Simulation summary

LDA run on TiAg (100) (P4/nmm, tetragonal), 8.5 Å film finished: calculated band-gap energy = 0.00 eV
PBE run on C (carbon), nanosheet (remark: doubtful) finished: workfunction = 4.24 eV
PBE run on NiO (nickel oxide), (001) thin film, about 8 Å thick, with Zn for the outermost Ni finished: avg. NN distance r_NN = 2.104 Å, thickness between the outermost atoms = 6.482 Å, substituent–host NN distance in the slab = 2.107 Å
PBE run on SrCo2As2 (I4/mmm), neutral Co vacancy, 25-atom cell, from the pure elements (remark: doubtful: it includes the strain energy of another functional's geometry) finished: defect formation energy = 0.09 eV